At the r2SCAN+rVV10 with HSE06 band edges level, tetragonal Sr₂ZnN₂(001)/cubic NaCl(100), lattice match 2 shows a valence offset (film less substrate) of 4.69 eV and a conduction offset (film less substrate) of -0.380 eV. According to r2SCAN+rVV10, P4/nmm Bi2OS2(001) on I4mm BaSrTi2O6(110) [perovskite (100)] has a work of separation of 1.23 J/m², a shortest distance across of 2.60 Å and an interface dipole of -0.0598 eV. According to r2SCAN+rVV10, tetragonal NbPd₃(112) with a body-centered tetragonal In(101) overlayer, lattice match 3 has a work of separation of 2.54 J/m², a shortest distance across of 2.59 Å and a contact potential of -1.00 eV. According to r2SCAN+rVV10, Fm-3m TiN(100) on P-3m1 BaMg2Bi2(0001) has a shortest distance across of 2.18 Å and an interface dipole of -0.473 eV.